First-principles data

Compound	Case	Method	Remark	Mean radius R<sub>1</sub> of the first coordination shell of Cl [Å]	min. NN distance of Cl [Å]	Maximum nearest-neighbour distance of Cl [Å]	Cl off-center displacement [Å]	Mean NN distance d<sub>NN</sub> of the replaced atom (undoped host) [Å]
wurtzite CdS, space group P6₃mc (No. 186), doped with Cl at 1.39% of the S sites (2.8×10^20 cm^-3)	periodic array of neutral dopants, at the undoped r2SCAN+rVV10 lattice, site symmetry 3m	r²SCAN	not checked against measurements	2.758	2.752	2.777	0.00	2.534